DFT results

* potassium platinum neptunium oxide (K2PtNpO6) (space group I4/mmm): DFT (r2SCAN) interband imaginary permittivity ε″ at 3 eV 1.9, interband imaginary permittivity ε″ at 5 eV 2.4
* Y6Mg23Zn intermetallic (space group Fm-3m): DFT (r2SCAN) interband imaginary permittivity ε″ at 0.5 eV 103, interband imaginary permittivity ε″ at 0.75 eV 67, interband imaginary permittivity ε″ at 1 eV 48, interband imaginary permittivity ε″ at 1.25 eV 37, interband imaginary permittivity ε″ at 1.5 eV 23, interband imaginary permittivity ε″ at 2 eV 20